{"compound": "Au₂Ag₃", "space_group": "I4/mmm", "system": "Zn dopant on an Ag site (ZnAg) (next to 4 Ag and 8 Au), substitution level 1/15", "method": "vdW-DF-cx", "remark": "doubtful: it includes the strain energy of another functional's geometry", "energy of substitution [eV]": -0.38}
{"compound": "PtAu₂Cu₃", "space_group": "C2/m", "method": "rev-vdW-DF2", "DOS within ~0.4 eV of EF [states/eV per atom]": 0.315}
{"compound": "ScInZnSe3", "space_group": "Cmcm", "system": "(110) surface, 7.5 Å film", "method": "DFT-PBEsol", "valence band maximum below the vacuum level [eV]": 5.25}
{"compound": "W₃CrB₄", "space_group": "Imm2", "system": "(100) face, 4.6 Å thick layer", "method": "DFT-PBEsol", "calculated energy band gap [eV]": 0.00}
{"compound": "SrCo₃Ge₂", "space_group": "P6/mmm", "system": "As dopant on a Ge site (AsGe), substitution level 1/12", "method": "PET-OMat-S (machine-learned potential)", "energy of substitution [eV]": -0.30}
{"compound": "tetragonal zircon BiVO4", "space_group": "I41/amd", "system": "In substituting for Bi, 1 in 8", "method": "evGW0@PBEsol", "calculated max. energy gap near EF [eV]": 4.402, "calculated HOMO-LUMO gap [eV]": 4.402}
{"compound": "BaCuSi", "space_group": "P213", "system": "(001) surface, 6.5 Å film", "method": "DFT-HSE06", "remark": "doubtful: it includes the strain energy of another functional's geometry", "surface energy γ [J/m^2]": 0.69}
{"compound": "Cd7S4Se3", "space_group": "R3", "system": "As substituting for S (site 1 of 2), 1 in 8", "method": "DFT-HSE06", "calculated HOMO-LUMO gap [eV]": 0.000}
{"compound": "BaGa₃Al", "space_group": "I4mm", "method": "N12", "remark": "doubtful: it includes the strain energy of another functional's geometry", "formation energy per atom [eV/atom]": -0.40}
{"compound": "MgCd2Sn2Se5", "space_group": "Cm", "system": "neutral Sn vacancy (site 2 of 2), 30-atom cell", "method": "rMS-RPBEl", "DOS within ~0.4 eV of EF [states/eV per atom]": 0.233}
{"compound": "MgPd₂Ga", "space_group": "P4/mmm", "system": "neutral Ga-on-Mg antisite (GaMg), supercell size: 32 atoms", "method": "DFT-r2SCAN", "mean radial shift ⟨Δr⟩ of the defect's first neighbours (negative if inward) [Å]": -0.026, "greatest distance moved by any host atom [Å]": 0.071}
{"compound": "Mg₂Cu", "space_group": "Fddd", "method": "DFT-r2SCAN", "DOS within ~0.4 eV of EF [states/eV per atom]": 0.302}
{"compound": "Cs₂ZnCl₂F₃", "space_group": "Cmmm", "method": "DFT-PBEsol", "DOS within ~0.4 eV of EF [states/eV per atom]": 0.332}
{"compound": "cobalt(II) bromide (CoBr₂)", "space_group": "P3̄m1", "system": "sheet, 1L", "method": "vdW-DF-cx+U+SOC", "net magnetic moment μ [μB per atom]": 1.00}
{"compound": "CsIn₃", "space_group": "F222", "system": "Sn dopant on an In site (SnIn) (6-fold site), substitution level 1/18", "method": "r2SCAN+rVV10", "calculated HOMO-LUMO gap [eV]": 0.000}
{"compound": "Sc2Ru3Al", "space_group": "Cmmm", "system": "(100) surface, 4.3 Å film", "method": "DFT-r2SCAN", "work function [eV]": 3.81}
{"compound": "Ti₂TaZn₆", "space_group": "P6/mmm", "system": "Au dopant on a Zn site (AuZn), substitution level 1/18", "method": "r2SCAN+SOC", "DOS within ~0.4 eV of EF [states/eV per atom]": 0.616}
{"compound": "Mg₄Pt₂Ga₃", "space_group": "C2/m", "system": "(100) face, 13.6 Å thick layer", "method": "DFT (LDA)", "DOS within ~0.2 eV of EF [states/eV per atom]": 0.303}
{"compound": "Nb₄Rh", "space_group": "R3̄m", "system": "neutral vacancy on the Nb sublattice (VNb) (next to 5 Nb and 3 Rh), Nb-rich case, periodic cell with 35 atoms", "method": "MACE-MPA-0 (machine-learned potential)", "formation enthalpy [eV]": 2.65}
{"compound": "MgCdZn2Se4", "space_group": "Cm", "system": "(010) surface, 8.2 Å film", "method": "DFT-PBEsol", "CBM depth below vacuum [eV]": 3.95}
{"compound": "Na₂TiTeO₆", "space_group": "R3", "method": "DSH", "calculated max. energy gap near EF [eV]": 6.348, "calculated HOMO-LUMO gap [eV]": 6.348}
{"compound": "ordered GaAs₀.₁₂₅Sb₀.₈₇₅", "space_group": "Amm2", "system": "neutral vacancy on the Sb sublattice (VSb) (site 2 of 4), 32-atom cell, chemical potentials of the pure elements", "method": "r2SCAN-L", "remark": "doubtful: it includes the strain energy of another functional's geometry", "formation enthalpy [eV]": 2.80}
{"compound": "Sn₅HgSe₆", "space_group": "C2/m", "system": "neutral vacancy on the Sn sublattice (VSn) (site 1 of 3), 36-atom cell, chemical potentials of the pure elements", "method": "DFT (LDA)", "formation enthalpy [eV]": 0.58}
{"compound": "Nb3Fe7CoAl", "space_group": "P3m1", "system": "neutral Nb vacancy (next to 12 Fe and 4 Nb), 36-atom cell, from the pure elements", "method": "MACE-MPA-0 (machine-learned potential)", "remark": "not the ground state", "formation enthalpy [eV]": 2.67}